compound, space group, system, method, remark, specific surface energy [J/m²]
NbMo₂, "I4/mmm, no. 139", "(110) surface, 9.0-Å-thick slab", GGA-PBEsol, -, 2.94
WFe₂Ni, "I4̄m2, no. 119", "(100) surface, 5.4-Å-thick slab", SOGGA, doubtful: it includes the strain energy of another functional's geometry, 3.51
ordered In₀.₂Al₀.₈P₀.₂Sb₀.₈, "I4̄, no. 82", "(100) surface, 19.2-Å-thick slab", MACE-MPA-0+D3(BJ) (machine-learned potential), -, 0.94
ordered Ta₀.₈Nb₀.₂Ir, "P4/mmm, no. 123", "(110) surface, 8.1-Å-thick slab", r2SCAN+SOC, doubtful: it includes the strain energy of another functional's geometry, 3.08
KScSe₂, "P3̄m1, no. 164", "(101̄0) surface, 13.6-Å-thick slab", GGA-PBEsol, -, 0.44
Ba₂CN₂I₂, "C2/m, no. 12", "(010) surface, 9.5-Å-thick slab", GGA-PBEsol, -, 0.27
ZrNiSi, "I4/mmm, no. 139", "(001) surface, 12.9-Å-thick slab", BEEF-vdW, doubtful: it includes the strain energy of another functional's geometry, 1.93
VNbO₄, "Cmm2, no. 35", "(010) surface, 10.0-Å-thick slab", HSE, doubtful: it includes the strain energy of another functional's geometry, 0.51
SrPt4Ga2, P42/mnm, "(001) surface, 8.0 Å film", optB88-vdW, doubtful: it includes the strain energy of another functional's geometry, 1.56
ZrCoSi, "P2₁/m, no. 11", "(010) surface, 5.7-Å-thick slab", SG4, doubtful: it includes the strain energy of another functional's geometry, 2.73
Hf₃Fe₂In, "P4/mmm, no. 123", "(101) surface, 11.7-Å-thick slab", vdW-DF-cx, doubtful: it includes the strain energy of another functional's geometry, 2.41
Sc₂PtPd, "Fm3̄m, no. 225", "(110) surface, 9.2-Å-thick slab", MS-PBEl, doubtful: it includes the strain energy of another functional's geometry, 1.26
ScZr₂Zn₆, "P6/mmm, no. 191", "(101̄0) surface, 19.2-Å-thick slab", vdW-DF2, doubtful: it includes the strain energy of another functional's geometry, 1.15
CuAlSTe, "Cc, no. 9", "(010) surface, 7.9-Å-thick slab", N12, doubtful: it includes the strain energy of another functional's geometry, 0.33
ScAl₅N₆, "P31m, no. 157", "(101̄0) surface, 14.3-Å-thick slab", GGA-PBEsol, -, 2.29
Mg₃HfNi₄, "P4/mmm, no. 123", "(110) surface, 4.3-Å-thick slab", GAM, doubtful: it includes the strain energy of another functional's geometry, 1.59
Y₅HfP₆, "C2/m, no. 12", "(010) surface, 5.9-Å-thick slab", r²SCAN, -, 1.64
Nb₂S, "C2/m, no. 12", "(100) surface, 13.6-Å-thick slab", HSE, doubtful: it includes the strain energy of another functional's geometry, 1.07
In₂AlPSb₂, "I4̄m2, no. 119", "(100) surface, 4.4-Å-thick slab", r2SCAN+D4, -, 0.55
PtSbTe, "P2₁3, no. 198", "(001) surface, 13.1-Å-thick slab", HSE, doubtful: it includes the strain energy of another functional's geometry, 0.35
MgMn₂Rh₃, "P4/mmm, no. 123", "(101) surface, 11.4-Å-thick slab", MACE-MPA-0 (machine-learned potential), -, 2.03
Pt₅Ag, "P4/mmm, no. 123", "(110) surface, 9.8-Å-thick slab", GGA-PBEsol, -, 2.10
Ti₃Pd₃Ge₂Si, "P6̄2m, no. 189", "(101̄0) surface, 11.3-Å-thick slab", HSEsol, doubtful: it includes the strain energy of another functional's geometry, 2.33
Sc₂ZrCoCu₂Al₃, "Amm2, no. 38", "(010) surface, 5.7-Å-thick slab", HSE, doubtful: it includes the strain energy of another functional's geometry, 1.57